Simulation summary

Crystal & Symmetry & Functional & Isochoric specific heat at 298 K [J/(g K)] \\
\hline
Sr$_{4}$TeSe$_{3}$ & P2/c & r²SCAN+rVV10 & 0.272 \\
bismuth magnesium oxide (BiMgO$_{3}$) & R3 & r²SCAN & 0.358 \\
scandium vanadium oxide (Sc$_{3}$VO$_{6}$) & R$\bar{3}$ & r²SCAN+U & 0.671 \\
MnBaSi$_{2}$S$_{6}$ & C2/c & r²SCAN & 0.493 \\
Cu2Te2O5Br2 & P-4 & r²SCAN & 0.366 \\
GdRuO4 & P-1 & r²SCAN & 0.360 \\
cesium actinium fluoride (CsAc$_{3}$F$_{10}$) & Fm$\bar{3}$m & r²SCAN & 0.319 \\
barium zirconium oxide (BaZr$_{2}$O$_{5}$) & C2/m & r²SCAN & 0.401 \\